Calculated properties

When Mg₂Sc₃SbS₈ (R3̄m) (start: r²SCAN, carriers: holes) is calculated with G0W0 from r2SCAN, with spin-orbit coupling where it matters, averaged at 300 K, over all directions, the avg. mh* at the G0W0 level is 0.69 mₑ.
When Ge₂O₃ (R3̄c) is calculated with G0W0 from r2SCAN, with spin-orbit coupling where it matters, averaged at 300 K, over all directions, the avg. mh* at the G0W0 level is 0.47 mₑ.
When ordered Ge₀.₅Si₀.₅O₂ (I4̄) is calculated with G0W0 from r2SCAN, with spin-orbit coupling where it matters, averaged at 300 K, over all directions, the avg. mh* at the G0W0 level is 9.80 mₑ.
When cubic BaZrO3 (Pm-3m) is calculated with G0W0 from r2SCAN, with spin-orbit coupling where it matters, averaged at 300 K, over all directions, the avg. mh* at the G0W0 level is 1.96 mₑ.
We ran G0W0 from r2SCAN, with spin-orbit coupling where it matters, averaged at 300 K, over all directions on ZnB₂S₄ (I4̄) and found that its avg. mh* at the G0W0 level is 1.00 mₑ.
We ran G0W0 from r2SCAN, with spin-orbit coupling where it matters, averaged at 300 K, over all directions on AgScS₂ (R3̄m) and found that its avg. mh* at the G0W0 level is 0.61 mₑ.
When Sc₂S₃ (Fddd) is calculated with G0W0 from r2SCAN, with spin-orbit coupling where it matters, averaged at 300 K, over all directions, the avg. mh* at the G0W0 level is 0.89 mₑ.
When BeGa2O4 (Pnma) (start: r²SCAN, carriers: holes) is calculated with G0W0 from r2SCAN, with spin-orbit coupling where it matters, averaged at 300 K, over all directions, the avg. mh* at the G0W0 level is 1.63 mₑ.